Formula, Space group, Case, Method, Specific surface energy [J/m²]
tetragonal Ti3Si, P42/n, "(1 0 0) surface, Ti-terminated, with Si and Ti beneath", DFT-r2SCAN, 2.08
Y2Al, Pnma, "(101) surface, ending in Al over Y and 2 Y", DFT-r2SCAN, 1.20
rhombohedral Co2GeO4 (cobalt orthogermanate), R-3m, "(11-20) surface, terminated by half a layer of CoO2, with CoGeO2 beneath", r²SCAN+U, 1.56
cubic In2Zn5Ba3O11, F-43m, "(1 0 0) surface, terminated by half a layer of Zn, with Ba beneath", DFT-r2SCAN, 1.42
monoclinic FeTaO4 (iron orthotantalate), P2/c, "(0 1 1) surface, O-terminated, with Fe beneath", r²SCAN+U, 1.17
orthorhombic BaCuO2 (barium cuprate), Cmcm, "(1 1 1) surface, terminated by half a layer of Cu, with O beneath", DFT-r2SCAN, 0.77
magnetoplumbite-type calcium hexaluminate, -, "(10-10) surface, terminated by Ca (out of CaAl6O2), with O, half a layer of O, Al6O2 (out of CaAl6O2) and 2 O beneath", DFT-r2SCAN, 2.07
post-perovskite PtCaO3, -, "(1 3 0) surface, CaO-terminated, with 2 O beneath", DFT-r2SCAN, 1.45